Computed values

* TlPbCeBr6 [P-31c]: r2SCAN+U shifted to the HSE06 gap refractive index extrapolated to infinite wavelength 1.81, high-frequency relative permittivity 3.27, n at 589 nm 1.84, birefringence in the long-wavelength limit 0.033, 589 nm birefringence 0.036, reciprocal dispersive power 33
* Fr2TlMo3F12 [R-3m]: r2SCAN+U shifted to the HSE06 gap refractive index extrapolated to infinite wavelength 1.64, high-frequency relative permittivity 2.69, n at 589 nm 1.66, birefringence in the long-wavelength limit 0.038, 589 nm birefringence 0.041, reciprocal dispersive power 39
* TlCuPS3 [P21/c]: r2SCAN shifted to the HSE06 gap + spin-orbit coupling refractive index extrapolated to infinite wavelength 2.55, high-frequency relative permittivity 6.51, n at 589 nm 2.74, birefringence in the long-wavelength limit 0.125, 589 nm birefringence 0.151, photon energy hν at the 1 per micron onset of direct absorption 2.95 eV
* C28H20N6 [P-1]: r2SCAN+rVV10 shifted to the HSE06 gap refractive index extrapolated to infinite wavelength 1.82, high-frequency relative permittivity 3.30, n at 589 nm 1.88, birefringence in the long-wavelength limit 0.483, 589 nm birefringence 0.558, photon energy hν at the 1 per micron onset of direct absorption 2.67 eV
* Rb2ScPuTe4 [P2/m]: r2SCAN+rVV10 shifted to the HSE06 gap refractive index extrapolated to infinite wavelength 2.51, high-frequency relative permittivity 6.31, n at 589 nm 2.82, birefringence in the long-wavelength limit 0.266, 589 nm birefringence 0.555, photon energy hν at the 1 per micron onset of direct absorption 1.83 eV
* Rb2Cd(CO3)2 [R-3m]: r2SCAN shifted to the HSE06 gap refractive index extrapolated to infinite wavelength 1.64, high-frequency relative permittivity 2.68, n at 589 nm 1.65, birefringence in the long-wavelength limit 0.147, 589 nm birefringence 0.157, reciprocal dispersive power 60
* NdBi2O4Br [P4/mmm]: r2SCAN shifted to the HSE06 gap refractive index extrapolated to infinite wavelength 2.28, high-frequency relative permittivity 5.21, n at 589 nm 2.38, birefringence in the long-wavelength limit 0.125, 589 nm birefringence 0.139, photon energy hν at the 1 per micron onset of direct absorption 3.04 eV
* C10H18AuClCuN4O4 [C2221]: r2SCAN+rVV10 shifted to the HSE06 gap refractive index extrapolated to infinite wavelength 1.63, high-frequency relative permittivity 2.65, n at 589 nm 1.65, birefringence in the long-wavelength limit 0.112, 589 nm birefringence 0.122, reciprocal dispersive power 50
* Sr2InTaO6 [Fm-3m]: r2SCAN shifted to the HSE06 gap refractive index extrapolated to infinite wavelength 1.96, high-frequency relative permittivity 3.82, n at 589 nm 1.99, reciprocal dispersive power 40, photon energy hν at the 1 per micron onset of direct absorption 6.07 eV, calculated blueshift of the absorption onset from the bandgap 0.11 eV
* C20H10Cl2N2O2 [P-1]: r2SCAN+rVV10 shifted to the HSE06 gap refractive index extrapolated to infinite wavelength 2.10, high-frequency relative permittivity 4.40, n at 589 nm 2.39, birefringence in the long-wavelength limit 0.863, 589 nm birefringence 1.174, photon energy hν at the 1 per micron onset of direct absorption 1.94 eV
* BeZnGe2As4 [I-42m]: r2SCAN shifted to the HSE06 gap refractive index extrapolated to infinite wavelength 3.50, high-frequency relative permittivity 12.3, n at 589 nm 4.00, birefringence in the long-wavelength limit 0.053, 589 nm birefringence 0.210, photon energy hν at the 1 per micron onset of direct absorption 0.81 eV
* CsRb2Ga3F12 [R-3m]: r2SCAN shifted to the HSE06 gap refractive index extrapolated to infinite wavelength 1.44, high-frequency relative permittivity 2.08, n at 589 nm 1.45, birefringence in the long-wavelength limit 0.014, 589 nm birefringence 0.015, reciprocal dispersive power 96
* La9AlGe3S21 [R3]: r2SCAN shifted to the HSE06 gap refractive index extrapolated to infinite wavelength 2.50, high-frequency relative permittivity 6.27, n at 589 nm 2.65, birefringence in the long-wavelength limit 0.003, 589 nm birefringence 0.002, reciprocal dispersive power 13
* Na4BaPd3F12 [Im-3]: r2SCAN shifted to the HSE06 gap refractive index extrapolated to infinite wavelength 1.59, high-frequency relative permittivity 2.53, n at 589 nm 1.61, reciprocal dispersive power 42, photon energy hν at the 1 per micron onset of direct absorption 3.83 eV, calculated blueshift of the absorption onset from the bandgap 0.02 eV
* CsK3As2O5 [Cm]: r2SCAN shifted to the HSE06 gap refractive index extrapolated to infinite wavelength 1.73, high-frequency relative permittivity 2.99, n at 589 nm 1.77, birefringence in the long-wavelength limit 0.087, 589 nm birefringence 0.104, reciprocal dispersive power 26
* VP2O7 [P-1]: r2SCAN+U shifted to the HSE06 gap refractive index extrapolated to infinite wavelength 1.76, high-frequency relative permittivity 3.10, n at 589 nm 1.83, birefringence in the long-wavelength limit 0.112, 589 nm birefringence 0.136, reciprocal dispersive power 11